With PBE0-D3(BJ), we obtain for the gas-phase reaction BCl3 + H2O → BCl2(OH) + HCl a reaction enthalpy at 298 K of -53.4 kJ/mol and a reaction entropy at 298 K and 1 bar of 4 J/(mol K).
Calculations on the gas-phase silylation SiH(N(CH3)2)3 + SiH4 → CH3N(CH3)Si(N(CH3)2)(SiH3)N(CH3)CH3 + H2 with r2SCAN-D4//ωB97X-D3(BJ) (remark: not checked against measurements) yield a reaction enthalpy at 298 K of 13.8 kJ/mol.
With ωB97M(2)//PBE0-D3(BJ), we obtain for the gas-phase reaction TiCp2Cl2 + NH3 → TiCpCl2(NH2) + CpH (remark: not checked against measurements) a reaction enthalpy at 298 K of 58.9 kJ/mol.
Calculations on the gas-phase reaction SiF3CH3 → CH3 + SiF3 with r2SCAN+rVV10//PBE0-D3(BJ) yield a reaction enthalpy at 298 K of 399.3 kJ/mol.
With PBE0-D3(BJ)//ωB97X-D3(BJ), we obtain for the addition reaction MoOCl$_{4}$ + SiH$_{2}$Cl$_{2}$ → Mo(SiH$_{2}$ClO)Cl$_{5}$ in the gas phase (remark: not checked against measurements) a reaction enthalpy at 298 K of 44.2 kJ/mol.
With CCSD(T)//PBE0-D3(BJ), we obtain for the gas-phase reaction Si(CH3)3(OC(CH3)(CHC(CH3)(O))) → Si(CH3)3(OH) + CH3C(O)CHCCH2 (remark: not checked against measurements) a reaction enthalpy at 298 K of 119.4 kJ/mol.
With rev-vdW-DF2//PBE0-D3(BJ), we obtain for the gas-phase reaction HfBr4 → HfBr3 + Br (remark: not checked against measurements) a reaction enthalpy at 298 K of 434.3 kJ/mol.
With ωB97M(2)//PBE0-D3(BJ), we obtain for the gas-phase reaction Rh(EtCp)(cod) → Rh(EtCp) + cod (cod: 1,5-cyclooctadiene) (remark: not checked against measurements) a reaction enthalpy at 298 K of 405.5 kJ/mol.
Calculations on the gas-phase insertion Ga(CH3)3 + SiCl2 → Ga(SiCl2CH3)(CH3)2 with PBE0-D3(BJ)//ωB97X-D3(BJ) yield a reaction enthalpy at 298 K of -192.8 kJ/mol.
With rev-vdW-DF2//PBE0-D3(BJ), we obtain for the gas-phase reaction cyclo[CH(SiI3)CHCHCHCH] → cyclo[CH(SiI2)CHCHCHCH] + I (remark: not checked against measurements) a reaction enthalpy at 298 K of 271.8 kJ/mol.
With optB88-vdW//PBE0-D3(BJ), we obtain for the gas-phase reaction Al(N(CH3)2)2(CH3O) → Al(N(CH3)2)2 + CH3O (remark: not checked against measurements) a reaction enthalpy at 298 K of 449.3 kJ/mol.
With optB88-vdW//PBE0-D3(BJ), we obtain for the gas-phase reaction HCl → Cl + H (remark: not checked against measurements) a reaction enthalpy at 298 K of 428.4 kJ/mol.